Calculated properties

crystal	symmetry	functional	theoretical bandgap energy [eV]
Nb3WO8	Cmmm, no. 65	AM05	0.00
cubic RuO4	-	HSE06@PBE	3.71